Ba2ZnAsN(10-1) slab (space group P2_1/m, No. 11); HSE06, with the vacuum from r2SCAN; HSE06 ionization potential: 2.26 eV; depth of the HSE06 conduction band minimum below the vacuum level: 0.94 eV